Computed values

Task: estimate the LC-ωPBE-D3(BJ)/SMD//B3LYP-D4 result for the aqueous reaction H2O2 + InCl2(NH2)(H2O) → InCl2(ONH2)(H2O) + H2O (undissociated molecules at 1 mol/L in pure water, no explicit solvent) (remark: checked against only a few measurements).
Answer: ΔG at 25 °C -70.3 kJ mol⁻¹

Q: What does r2SCAN ΔSCF on r2SCAN+rVV10 geometries give for a surface O atom (bonded to H, Ga and In; donating an H bond to O; 0.3 Å below the adsorbate-free surface's top heavy atom) beside reacted HCl (split into Cl (on Zn) and H (on O)) on bare, unpassivated amorphous InGaZnO4 (surface coverage 0.86 nm⁻²) (remark: its lab check passed, but had no case like this; one small patch, and a learned potential made the glass; other products may be lower)?
A: The O 1s core-electron binding energy (CEBE) from the adsorbate-free substrate's vacuum level on a scale anchored to one measured line is 538.31 eV, the ΔBE(O 1s) vs. the substrate peak is 2.27 eV, the initial-state part of BE(O 1s) − BE(substrate O 1s) is 1.35 eV and the final-state term of ΔEB(O 1s) relative to the substrate peak is 0.92 eV.

Q: What does r2SCAN+rVV10 give for a free-standing (001) slab of polar orthorhombic (Pca21) HfO2 with 6 cation layers (in-plane lattice biaxially strained by +3%, c is the polar axis, negative face decorated with H⁺ and positive face with OH⁻, each at 1 per 28 Å²) (remark: not checked against measurements)?
A: The average bond length of OH coordinated to 2 cations on the negatively polarized surface is 2.19 Å and the mean Bader charge of μ_2-OH on the face at the negative end of the polarization is -0.68 e.

Q: What does r²SCAN give for 4H-SiC (P63mc) with Al on 2.08% of the C sites (1.0×10²¹ cm⁻³) (periodic array of neutral dopants, site beside 4 Si (hexagonal), at the undoped r2SCAN lattice, site symmetry 3m, no spin-orbit coupling) (remark: not checked against measurements; another form is close in energy, and other methods may prefer it; the valence band edge is ill-defined)?
A: The computed ⟨E⟩ − Ev of the majority-spin impurity band in the bandgap is 0.82 eV, the computed E_bottom(in-gap impurity band, majority spin) − EV is 0.73 eV, the computed upper edge of the majority-spin impurity band in the gap, measured from the valence band maximum is 0.92 eV, the majority-spin in-gap impurity band (IB) filling factor is 100 %, the percentage aluminum character of the dopant-induced in-gap band in the majority spin channel is 19 % and the contribution from the neighbours of Al to the impurity band in the band gap (majority spin) is 29 %.

Task: estimate the binary-encounter-Bethe (BEB) theory on Hartree-Fock orbitals with an ωB97M-V threshold result for gaseous HfCl3(SMe) (name: trichloro(methanethiolato)hafnium) (remark: not checked against measurements; Hartree-Fock's electronic state may differ from DFT's).
Answer: peak electron-impact total ionization cross section (TICS) 18.5 Å² and electron impact energy at maximum σ_ion 70 eV

Q: What does PBE0-D3(BJ) on r2SCAN+rVV10 geometries give for the reaction Si-C + HF → Si-F + H-C of one molecule with one Si-C bond in non-crystalline silicon oxycarbide containing 9 atom % C but no H (simulation cell Si42C10O64) (averaged over 3 representative bonds) (remark: barely checked against measurements; the glass is a bond-switching model; probably about 0.2 eV too low, to judge by coupled cluster on molecules)?
A: The transition state energy ETS (referenced to the free gas and pristine glass) is 2.18 eV and the ETS − E(lowest state of the molecule beside the bond) is 2.26 eV.

Task: estimate the r2SCAN+rVV10//rev-vdW-DF2 result for atomic C adlayer on Al/Ru-terminated RuAl(110) (1.01 nm² surface supercell) (remark: not checked against measurements; lies above a mixture of thinner and denser layers in rev-vdW-DF2; the slab's lower magnetic state isn't used).
Answer: adsorbate formation energy averaged over the layer, 9.9 nm⁻², with chemical potentials set by CH4(g) and H2(g) 2.38 eV

Q: What does r2SCAN+rVV10//rev-vdW-DF2 give for SiH4 adsorbed on Ru(0001) precovered with 2.5 acac per nm² (1.59 nm² cell, acac: acetylacetonate) (remark: the same calculation in rev-vdW-DF2 missed its lab check on clean surfaces; an adsorbed state may be short-lived; only a state on top of the layer, and a chemisorbed one may have been missed; it may split as it lands)?
A: The surface binding energy of the adsorbate, Eb (negative if bound) is -0.26 eV.